amorphous Ga<sub>11</sub>Sb<sub>55</sub>Te<sub>16</sub>Se<sub>18</sub> (at.%); r2SCAN+rVV10 (remark: a learned potential made the glass); gravimetric density 5.767 g/cm³; tensile modulus 29.1 GPa; average coordination number 3.00; average bond length d<sub>avg</sub> 2.768 Å; E<sub>form</sub> -0.0890 eV per atom
amorphous (HfO<sub>2</sub>)<sub>0.793</sub>(Al<sub>2</sub>O<sub>3</sub>)<sub>0.117</sub>(ZrO<sub>2</sub>)<sub>0.089</sub>; r2SCAN+rVV10 (remark: a learned potential made the glass); gravimetric density 8.077 g/cm³; tensile modulus 146 GPa; average cation CN 6.04; average bond length d<sub>avg</sub> 2.059 Å; E<sub>form</sub> -3.61 eV per atom
non-crystalline HfZrAlO<sub>x</sub> (Hf:Zr:Al = 49:29:22); r2SCAN+rVV10 (remark: a learned potential made the glass); gravimetric density 7.200 g/cm³; tensile modulus 146 GPa; average cation CN 6.11; average bond length d<sub>avg</sub> 2.067 Å; E<sub>form</sub> -3.60 eV per atom
amorphous (ZrO<sub>2</sub>)<sub>0.543</sub>(HfO<sub>2</sub>)<sub>0.309</sub>(Lu<sub>2</sub>O<sub>3</sub>)<sub>0.064</sub>(TiO<sub>2</sub>)<sub>0.085</sub>; r2SCAN with HSE06's shift (remark: a learned potential made the glass); calculated band gap energy by the Tauc method 4.48 eV; index of refraction at 633 nm 2.176
amorphous As50Ge20Te30; r2SCAN+rVV10 (remark: a learned potential made the glass); gravimetric density 5.184 g/cm³; tensile modulus 28.9 GPa; average coordination number 2.92; average bond length d<sub>avg</sub> 2.557 Å; E<sub>form</sub> 0.0915 eV per atom
amorphous (SnO<sub>2</sub>)<sub>0.507</sub>(Ga<sub>2</sub>O<sub>3</sub>)<sub>0.246</sub>(In<sub>2</sub>O<sub>3</sub>)<sub>0.246</sub>; DFT-r2SCAN (remark: a learned potential made the glass); static k value 14.7
amorphous (SnO<sub>2</sub>)<sub>0.659</sub>(Ga<sub>2</sub>O<sub>3</sub>)<sub>0.22</sub>(ZnO)<sub>0.122</sub>; r2SCAN+rVV10 (remark: a learned potential made the glass); gravimetric density 6.118 g/cm³; tensile modulus 131 GPa; average cation CN 5.33; average bond length d<sub>avg</sub> 2.009 Å; E<sub>form</sub> -1.82 eV per atom
amorphous (ZnO)<sub>0.802</sub>(In<sub>2</sub>O<sub>3</sub>)<sub>0.12</sub>(Ga<sub>2</sub>O<sub>3</sub>)<sub>0.078</sub>; r2SCAN+rVV10 (remark: a learned potential made the glass); gravimetric density 5.786 g/cm³; tensile modulus 94.1 GPa; average cation CN 4.41; average bond length d<sub>avg</sub> 2.011 Å; E<sub>form</sub> -1.65 eV per atom
amorphous (ZrO<sub>2</sub>)<sub>0.69</sub>(MgO)<sub>0.31</sub>; DFT-r2SCAN (remark: a learned potential made the glass); static k value 21.0
amorphous Mo73B27; DFT-r2SCAN (remark: a learned potential made the glass); gravimetric density 9.089 g/cm³; average coordination number 12.0; average bond length d<sub>avg</sub> 2.687 Å; E<sub>form</sub> 0.0296 eV per atom
amorphous (HfO<sub>2</sub>)<sub>0.571</sub>(ZrO<sub>2</sub>)<sub>0.37</sub>(La<sub>2</sub>O<sub>3</sub>)<sub>0.058</sub>; r2SCAN with HSE06's shift (remark: a learned potential made the glass); calculated band gap energy by the Tauc method 5.31 eV; index of refraction at 633 nm 2.100
amorphous (ZnO)<sub>0.788</sub>(In<sub>2</sub>O<sub>3</sub>)<sub>0.152</sub>(Al<sub>2</sub>O<sub>3</sub>)<sub>0.061</sub>; r2SCAN with HSE06's shift (remark: a learned potential made the glass); index of refraction at 633 nm 2.056
amorphous (B<sub>2</sub>O<sub>3</sub>)<sub>0.504</sub>(ZnO)<sub>0.496</sub>; r2SCAN with HSE06's shift (remark: a learned potential made the glass); calculated band gap energy by the Tauc method 5.28 eV; index of refraction at 633 nm 1.628
amorphous Si<sub>0.67</sub>B<sub>0.27</sub>La<sub>0.06</sub>O<sub>0.752</sub>N<sub>0.722</sub>; DFT-r2SCAN (remark: a learned potential made the glass); static k value 6.53
amorphous Si<sub>0.7</sub>Al<sub>0.3</sub>O<sub>1.105</sub>N<sub>0.497</sub>; r2SCAN with HSE06's shift (remark: a learned potential made the glass); calculated band gap energy by the Tauc method 5.64 eV; index of refraction at 633 nm 1.718
amorphous (Al<sub>2</sub>O<sub>3</sub>)<sub>0.257</sub>(HfO<sub>2</sub>)<sub>0.421</sub>(ZrO<sub>2</sub>)<sub>0.263</sub>(La<sub>2</sub>O<sub>3</sub>)<sub>0.059</sub>; r2SCAN+rVV10 (remark: a learned potential made the glass); gravimetric density 6.223 g/cm³; tensile modulus 137 GPa; average cation CN 5.78; average bond length d<sub>avg</sub> 2.065 Å; E<sub>form</sub> -3.54 eV per atom
amorphous Ge<sub>31</sub>As<sub>22</sub>Se<sub>21</sub>S<sub>26</sub> (at.%); r2SCAN+rVV10 (remark: a learned potential made the glass); gravimetric density 4.037 g/cm³; tensile modulus 26.4 GPa; average coordination number 2.82; average bond length d<sub>avg</sub> 2.375 Å; E<sub>form</sub> -0.126 eV per atom
amorphous Co60B28P12; DFT-r2SCAN (remark: a learned potential made the glass); gravimetric density 7.540 g/cm³; average coordination number 11.1; average bond length d<sub>avg</sub> 2.327 Å; E<sub>form</sub> -0.114 eV per atom
amorphous Zn52Ga23In19Zr6 oxide; r2SCAN with HSE06's shift (remark: a learned potential made the glass); index of refraction at 633 nm 2.024
amorphous In<sub>6</sub>Sb<sub>20</sub>Te<sub>74</sub> (at.%); r2SCAN with HSE06's shift (remark: a learned potential made the glass; this method failed a lab check: Tauc gap, between like materials); calculated band gap energy by the Tauc method 0.618 eV
amorphous Sn40In28Al25Ga7 oxide; r2SCAN with HSE06's shift (remark: a learned potential made the glass); index of refraction at 633 nm 1.988
amorphous Fe<sub>84</sub>Si<sub>6</sub>B<sub>10</sub> (at.%); DFT-r2SCAN (remark: a learned potential made the glass); gravimetric density 7.275 g/cm³; average coordination number 12.3; average bond length d<sub>avg</sub> 2.524 Å; E<sub>form</sub> 0.0327 eV per atom
amorphous (Y<sub>2</sub>O<sub>3</sub>)<sub>0.6</sub>(TiO<sub>2</sub>)<sub>0.256</sub>(ZrO<sub>2</sub>)<sub>0.144</sub>; r2SCAN with HSE06's shift (remark: a learned potential made the glass); calculated band gap energy by the Tauc method 4.43 eV; index of refraction at 633 nm 2.081
amorphous Al<sub>0.5</sub>Si<sub>0.36</sub>Ca<sub>0.14</sub>O<sub>1.469</sub>N<sub>0.094</sub>; DFT-r2SCAN (remark: a learned potential made the glass); static k value 7.83